compound  space group  system  functional  remark  result
Cl diffusion into the Si-terminated C49-TiSi2(021) surface  -  axes a < c < b, 1.2 Cl atoms/nm², from its most stable site up to 2.37 Å deep to that 2.37 to 4.73 Å deep  r²SCAN+rVV10 on rescaled rev-vdW-DF2 geometries  not checked against measurements; the real surface would probably be partly covered by its own adatoms; metastable, as a structure with a displaced host atom lies over 1 eV lower; the saddle leads to a state with a displaced host atom; not the effective barrier, as the route passes a lower minimum that would trap the atom  energy of the saddle point relative to the starting site, without zero-point energy 1.96 eV
gaseous SnMe(OH)  -  name: hydroxo(methyl)tin  binary-encounter-Bethe (BEB) theory on Hartree-Fock orbitals with an ωB97M-V threshold  this method missed its lab check  maximum total electron-impact ionization cross section 8.91 Å²
bixbyite In2O3  Ia-3  Ga on In's site next to a vacancy of In, in its lowest form at each charge  r2SCAN  not checked against measurements  ΔV_rel (q = -1, EF = EV) -8.8 Å³; relaxation volume for q = -1, EF at the CBM -14.2 Å³; minimum dE_f/dε over defect orientations for biaxial tensile strain in the (001) plane, q = -1, EF at the VBM 43 meV/%; max. slope of formation energy vs. (001) biaxial tensile strain across orientational variants of the defect, q = -1, EF = VBM 179 meV/%; dE_f/dε for uniaxial stress ∥ [110] (ε > 0 in tension, q = -1, EF = E_VBM, min. over orientations) 3 meV/%; max. dE_f/dε over orientations (uniaxial stress ∥ [110], tensile ε > 0, q = -1, EF = E_VBM) 112 meV/%
ZrO2(-111) (monoclinic, clean surface)  -  Zr atom (bonded to 3 N, H and 5 C, and to O of the surface) of intact adsorbed ZrCp(NMe2)3, areal coverage of 0.75 per square nanometer  r²SCAN+rVV10  -  distance from Zr to its nearest bonded N neighbour 2.22 Å; longest Zr-N bond distance 2.34 Å; Zr-H bond distance 2.30 Å; distance from Zr to its nearest bonded C neighbour 2.60 Å; longest Zr-C bond distance 2.64 Å; Zr–O bond length to the surface 2.13 Å
4H-silicon carbide  -  Mg_Si–Mg_Si center, Si h site and Si k site, spin polarization 5 μB at q=+1, 4 μB at q=0, metastable atomic arrangement at q=0  HISS  the spin is unsure; from an extrapolated curve; such barriers missed their lab check, and real ones can be far lower  classical barrier to hole trapping by the defect in charge state 0, from configuration-coordinate curves 0.01 eV
single F-for-O substitution in an amorphous oxide with cation composition In:Ga:Zn = 4:2:3  -  O site originally coordinated by Ga (1.83 Å), Zn (2.03 Å) and In (2.18 Å)  HSE06  a learned potential made the glass; not checked against measurements; one site in one model  Fermi level, counted upwards from the conduction band minimum, at which the ion takes two electrons and parts into a neutral O vacancy and a distant ion (charge +1) 0.80 eV
Mo3Si (trimolybdenum silicide)  Pm-3n  Bi_Si center  PBEsol on r²SCAN geometries  not checked against measurements  solution energy of Bi relative to bulk Bi and bulk Si 3.75 eV
monoclinic ZrO2(010) sandwiched between TiN(001) electrodes with an excess of 5.5 O atoms/nm²  -  O on N's site (in the electrode's outer plane; nearest its centre are O at 0.0 Å, Ti at 2.1 Å and Ti at 2.1 Å) in a stack  PBEsol on r²SCAN geometries  atoms' shifts narrowly missed their lab check; one small model of the interface  initial-state N 1s BE shift due to the defect for the atom with the lower of 2 distinct values 3.0 Å from its center -0.04 eV; defect-induced N 1s core-level binding energy shift (initial-state approximation, single atom at 3.0 Å from the defect centre, higher-valued of 2 groups there) 0.03 eV; defect-induced O 1s core-level binding-energy shift without final-state effects, for an individual atom 3.1 Å from the defect centre -0.01 eV; initial-state N 1s BE shift due to the defect for the atom with the lower of 2 distinct values 3.1 Å from its center -0.01 eV; defect-induced N 1s core-level binding energy shift (initial-state approximation, single atom at 3.1 Å from the defect centre, higher-valued of 2 groups there) 0.07 eV